Calculated properties

DFT-HSE06 gives a (10-11)-oriented surface of Cu3 Si2 (space group #166) (9.3 Å thin film) a DOS within ~0.2 eV of EF of 0.234 states/eV per atom.

DFT-PBEsol predicts that a (110)-oriented surface of Ge2 Pt4 Sr3 (space group #12) (7.9 Å thin film) has a DOS within ~0.2 eV of EF of 0.477 states/eV per atom.